DFT results

InSiAsO6 [P312] was studied in r²SCAN, where its ρ_calc equals 5.81 g/cm^3, its ΔE vs. competing phases equals 21 meV per atom and its atomisation energy per atom equals 5.05 eV/atom.
Within r²SCAN, Ca2ThIr2 [I4/mmm, #139] is found to have a ρ_calc of 8.99 g/cm^3, a ΔE vs. competing phases of 95 meV per atom, an atomisation energy per atom of 5.43 eV/atom and a total density of states (TDOS) at EF of 0.59 per eV per atom.